rhombohedral Ba2Mn(BO3)2 in #166
functional: HSE06
optical dielectric constant: 3.33
refraction index: 1.82
optical birefringence: 0.118
normal-incidence reflectivity from ε∞: 0.085
high-frequency polarizability α∞: 14.9 Å³ per formula unit

orthorhombic AlAsS4 in #23
functional: HSE06
optical dielectric constant: 4.11
refraction index: 2.03
optical birefringence: 0.351
normal-incidence reflectivity from ε∞: 0.115
high-frequency polarizability α∞: 18.7 Å³ per formula unit

K2CuTaSe4 in Fddd
functional: r²SCAN and r²SCAN+rVV10
optical dielectric constant: 4.73
lattice contribution to the static dielectric constant: 2.98
refraction index: 2.17
optical birefringence: 0.346
normal-incidence reflectivity from ε∞: 0.137
high-frequency polarizability α∞: 30.1 Å³ per formula unit

SrMn2F6 in P-31m
functional: HSE06
optical dielectric constant: 2.10
refraction index: 1.45
optical birefringence: 0.029
normal-incidence reflectivity from ε∞: 0.034
high-frequency polarizability α∞: 8.82 Å³ per formula unit